Task: estimate the PET-OMAD-S+D3(BJ) (machine-learned potential) result for ZrHfBr8 [P2].
Answer: ΔH_f -1.65 eV per atom

Q: What does DFT-PBEsol give for Be3Te2S [Cc]?
A: The average electronic part of the relative permittivity is 7.130 and the isotropically averaged refractive index n(λ → ∞) is 2.670.